DFT results

Task: estimate the HSE06 on r2SCAN geometries result for a Zn atom (bonded to 4 O; 3.95 Å from the defect) at an O vacancy (charge 0; the missing O was bonded to 2 In and 1 Ga; nearest metals Ga at 1.6 Å, In at 1.8 Å, In at 2.4 Å, Ga at 3.4 Å and In at 3.6 Å) in low-density amorphous InGaZnO4 (4.75 g/cm³) (remark: such values missed their lab check; a learned potential made the glass).
Answer: ⁶⁷Zn C_Q -20.1 MHz